First-principles data

r2SCAN predicts that a neutral arsenic self-interstitial in In6PAs2Sb3 (Cm) (24-atom supercell) has a net μ_spin per cell of 1 Bohr magnetons and a highest spin moment of any atom of 0.287 Bohr magnetons.

rev-vdW-DF2 predicts that the (0001) body-centered cubic V surface (10.6 Å thick film) (remark: doubtful: it includes the strain energy of another functional's geometry) has an E_surf of 2.9 J m-2. As measured, V (bcc, Im-3m) has a mean surface energy of 2.5 J/m².